Calculated properties

Cu<sub>7</sub>Al (I4/mmm) by PET-OMAD-S (machine-learned potential) → formation energy -0.09 eV per atom
Y<sub>4</sub>AuAsSe<sub>2</sub> (P-1) by PET-OMAD-S (machine-learned potential) → formation energy -1.52 eV per atom
FeCo<sub>3</sub>Pd<sub>3</sub> (R3m) by MACE-MPA-0 (machine-learned potential) → formation energy 0.09 eV per atom
MgZn3S2Se2 (Fmm2) by PET-OMAD-S (machine-learned potential) → formation energy -0.88 eV per atom
CsRbHgTe (P4222) by TM → formation energy -0.77 eV per atom
LuCuBi<sub>2</sub> (P4/nmm) by DFT (PBEsol) → formation energy -0.33 eV per atom
SnPt4S4Se6 (P3m1) by r2SCAN+D3(BJ) → formation energy -0.46 eV per atom
CClN (P4/nmm) by OFR2 (remark: doubtful: it includes the strain energy of another functional's geometry) → formation energy 0.33 eV per atom
Hf<sub>2</sub>Sn<sub>2</sub>S<sub>5</sub>Se<sub>3</sub> (P3m1) by DFT (r2SCAN) (remark: doubtful: it includes the strain energy of another functional's geometry) → formation energy -1.09 eV per atom
BaTiH<sub>4</sub> (R-3m) by DFT (PBEsol) → formation energy -0.29 eV per atom
dialuminium titanium pentaoxide (Pnnm) by hybrid DFT (HSE06) → formation energy -3.13 eV per atom; vs experiment: Al2TiO5 (Cmcm): formation enthalpy = -2625.5 kJ/mol, or -3.4014 eV/atom (298 K)
Co<sub>5</sub>Pd (P-3m1) by PET-OMat-S (machine-learned potential) → formation energy 0.07 eV per atom